Simulation summary

crystal, space group, system, method, remark, result
wurtzite gallium nitride, -, "aluminum–hydrogen defect pair (Al(Ga)–H(i)), net spin 1 μB at charge 0 and 0 μB at charge -1", HSE06, one charge is never the lowest (negative U); the pair isn't bound at some charges, acceptor ionization energy (0/-) 1.90 eV; E_c − ε(0/-) 1.31 eV
Zn4SeS3, P-43m, "Gd on Zn's site, an ordered alloy", DD-RSH-CAM, the carriers may be the host's own; this method missed its lab check; 4f levels left out, ε(+/-) − E_v 3.51 eV; E_c − ε(+/-) 0.20 eV
C-type scandium oxide, -, substitutional carbon on the oxygen site (C(O)), DD-RSH-CAM, an unsure finite-size correction; the host's gap may be too wide, ε(6+/4+) − E_v 2.78 eV; E_c − ε(6+/4+) 4.50 eV
beta-Ga2O3, C2/m, "Hf on Ga's site next to a vacancy of O, on the Ga site with 6 O neighbours at a mean 2.00 Å and the O site with 3 Ga neighbours at a mean 1.87 Å, net spin 1 μB at charge +2 and 0 μB at charge +1, in a metastable form at charge +2", HSE06, one charge is never the lowest (negative U); the pair isn't bound at some charges, ε(2+/+) − E_v 1.51 eV; E_c − ε(2+/+) 2.70 eV
interstitial O in amorphous In-Ga-Zn oxide (In:Ga:Zn = 5:1:3), -, "at a site where it rests at charge 0 as a peroxide ion, with O bonded to Zn at 1.97 Å, In at 2.35 Å, and O bonded to In at 2.11 Å, In at 2.16 Å", HSE06, "a learned potential made the glass; not checked against measurements, and a related check on crystals missed; one site in one model", ε(0/2-) − E_v 1.34 eV
quartz-type germanium dioxide, -, "interstitial hydrogen atom (H(i)), net spin 0 μB at charge +1 and 1 μB at charge 0", DD-r2SCAN, one charge is never the lowest (negative U), ε(+/0) − E_v 6.51 eV; donor ionization energy (+/0) 1.31 eV
sphalerite (zinc sulfide), -, interstitial oxygen atom (O(i)), G0W0@r2SCAN + r2SCAN relaxation energies, a lower state may be missing; the host's gap may be too narrow; not converged with the cell's size; not checked against measurements, ε(+/0) − E_v 0.33 eV
Al7BN8, "Cm, #8", "interstitial chlorine atom (Cl(i)), an ordered alloy", DD-RSH-CAM, a lower state may be missing; the carriers may be the host's own; a charge may not be stable; this method missed its lab check, ε(-/3-) − E_v 5.53 eV; E_c − ε(-/3-) 0.36 eV
β-Si3N4, P63/m, "C on Si's site next to Hf on Si's site, net spin 0 μB at charge 0 and 1 μB at charge -1", HISS, this method missed its lab check, acceptor ionization energy (0/-) 3.94 eV; E_c − ε(0/-) 2.69 eV
rock salt lead sulfide, -, interstitial oxygen atom (O(i)), HSE06, "a lower state may be missing; spin-orbit coupling matters here, and is left out; this method missed its lab check", ε(0/2-) − E_v 0.34 eV; E_c − ε(0/2-) 0.47 eV
interstitial Mo inside the layer in free-standing monolayer MoSi2N4, -, -, rev-vdW-DF2, the same atoms are lower as another defect; such values missed their lab check, ε(+/0) − E_v 0.40 eV; donor ionization energy (+/0) 1.37 eV; vacuum-aligned ε(+1/0) -5.18 eV; acceptor ionization energy (0/-) 2.12 eV; E_c − ε(0/-) -0.35 eV; vacuum-aligned ε(0/-1) -3.46 eV
α-alumina, "R-3c, #167", "carbon–vacancy defect pair (C(Al)–Va(O)), net spin 1 μB at charge +2 and 0 μB at charge +1", DD-r2SCAN, one charge is never the lowest (negative U), ε(2+/+) − E_v 3.83 eV; E_c − ε(2+/+) 6.32 eV
monoclinic hafnium oxide, -, "calcium–fluorine defect pair (Ca(Hf)–F(i)), net spin 0 μB at charge -1 and 1 μB at charge -2", DD-r2SCAN, the same atoms are lower as another defect; it has rearranged away from the named sites; one charge is never the lowest (negative U), ε(-/2-) − E_v 2.96 eV; E_c − ε(-/2-) 3.62 eV
4H-silicon carbide, "P6_3mc, #186", "carbon–chlorine defect pair (C(Si)–Cl(C)), on the hexagonal site of C and the quasi-cubic site of Si, net spin 0 μB at charge +1 and 1 μB at charge 0", r2SCAN, depends on the cell's size; this method missed its lab check, ε(+/0) − E_v 2.16 eV; donor ionization energy (+/0) 0.44 eV
Si on Se's site in free-standing monolayer 1T-HfSe2, -, -, HSE06, a charge is only barely stable; such values missed their lab check, ε(-/2-) − E_v 1.23 eV; E_c − ε(-/2-) 0.13 eV; vacuum-aligned ε(-1/-2) -4.90 eV
B-niobium pentoxide, "C2/c, #15", substitutional iron on the niobium site (Fe(Nb)), HSE06, a charge may not be stable; less sure for a partly filled d or f shell; the host's gap is unsure; this method missed its lab check, ε(2-/3-) − E_v 3.41 eV; E_c − ε(2-/3-) 0.67 eV
chlorine adatom defect on an unsupported 2H-WS2 monolayer with 2% in-plane biaxial tensile strain, -, -, r2SCAN+rVV10 with spin–orbit coupling, such values missed their lab check, ε(+/0) − E_v -0.07 eV; donor ionization energy (+/0) 1.49 eV; vacuum-aligned ε(+1/0) -5.86 eV; acceptor ionization energy (0/-) 0.94 eV; E_c − ε(0/-) 0.49 eV; vacuum-aligned ε(0/-1) -4.86 eV
HZO, "Pc, #7", "lanthanum–titanium defect pair (La(Hf)–Ti(Hf)), an ordered alloy, in its lowest form at each charge", r2SCAN, the pair may not be bound; its two charges lie on unlike sites or axes; not checked against measurements, "ε(2-/3-) − E_v 4.35 eV; dε(-2/-3)/dP, referenced to the VBM 22 meV/GPa; pressure coefficient of the energy separation from the (-2/-3) level up to the CBM -9 meV/GPa"
Hf_Pt in free-standing monolayer 1T-PtSe2, -, -, dielectric-dependent range-separated hybrid r2SCAN, a charge is only barely stable; such values missed their lab check, acceptor ionization energy (0/-) 2.38 eV; E_c − ε(0/-) 0.09 eV; vacuum-aligned ε(0/-1) -4.06 eV
Al_S in free-standing monolayer 1T-HfS2, -, -, rev-vdW-DF2, "a shallow level, mostly set by the cell's size; depends on the cell's size; such values missed their lab check", ε(+/0) − E_v 1.01 eV; donor ionization energy (+/0) 0.21 eV; vacuum-aligned ε(+1/0) -5.51 eV
interstitial O in amorphous In2O3, -, "at a site where it rests at charge 0 as a peroxide ion, with O bonded to In at 2.16 Å, In at 2.22 Å, and O bonded to In at 2.11 Å, In at 2.33 Å, In at 2.53 Å", r2SCAN, "a learned potential made the glass; not checked against measurements, and a related check on crystals missed; one site in one model", ε(0/2-) − E_v 0.48 eV
monoclinic ZrO2, P21/c, "Cu on Zr's site, net spin 0 μB at charge -1 and 1 μB at charge -2", HSE06, the spin is unsure, ε(-/2-) − E_v 1.41 eV; E_c − ε(-/2-) 3.88 eV
hexagonal cadmium selenide, -, substitutional scandium on the cadmium site (Sc(Cd)), DD-RSH-CAM + a hydrogenic model with r2SCAN's band mass, "spin-orbit coupling matters here, and is left out; less sure for a partly filled d or f shell; this method missed its lab check", ε(+/0) − E_v 2.09 eV; donor ionization energy (+/0) 0.02 eV
α-quartz SiO2, P3221, "Zr on Si's site next to a vacancy of Si, net spin 0 μB at charge -2 and 1 μB at charge -3, in a metastable form at charge -2", r2SCAN, it has rearranged away from the named sites; the same atoms are lower as another defect; one charge is never the lowest (negative U); an unsure charge correction; this method missed its lab check, ε(2-/3-) − E_v 3.60 eV; E_c − ε(2-/3-) 3.01 eV
magnesium aluminate spinel, "Fd-3m, #227", substitutional beryllium on the magnesium site (Be(Mg)), DD-RSH-CAM, the host's gap may be too wide, ε(+/0) − E_v 2.09 eV; donor ionization energy (+/0) 7.15 eV
wurtzite ZnO, P63mc, "Ag on Zn's site next to Li on Zn's site, in its lowest form at each charge", HSE06, the pair may not be bound; not checked against measurements, "ε(-/2-) − E_v 1.77 eV; dε(-1/-2)/dP, referenced to the VBM 10 meV/GPa; pressure coefficient of the energy separation from the (-1/-2) level up to the CBM 6 meV/GPa"
an extra Au atom in amorphous SiO2, -, mean over cells' lowest sites, DD-PBE0 on r2SCAN geometries, not checked against measurements; a learned potential made the glass; charge or spin leaves the guest in some cells; an electronic state is unsure; this method may prefer other sites, ε(3+/2+) − E_v 0.45 eV
YAG (Y3Al5O12), Ia-3d, interstitial Cl, HSE06, a lower state may be missing; the host's gap may be too narrow; the guest may have taken a host atom's site; this method missed its lab check, ε(3+/+) − E_v 1.13 eV; E_c − ε(3+/+) 5.15 eV; ε(+/0) − E_v 2.67 eV; donor ionization energy (+/0) 3.61 eV; acceptor ionization energy (0/-) 3.22 eV; E_c − ε(0/-) 3.06 eV
Si2CN4, Aea2, interstitial Fe, HSE06, a lower state may be missing; less sure for a partly filled d or f shell; the host's gap may be too narrow; this method missed its lab check, ε(2+/+) − E_v 2.27 eV; E_c − ε(2+/+) 3.51 eV; ε(+/0) − E_v 3.34 eV; donor ionization energy (+/0) 2.44 eV; acceptor ionization energy (0/-) 3.78 eV; E_c − ε(0/-) 2.00 eV
an adatom of Zr on free-standing monolayer h-BN, -, -, HSE06, the electrons may not be bound; such values missed their lab check, acceptor ionization energy (0/-) 5.51 eV; vacuum-aligned ε(0/-1) -1.05 eV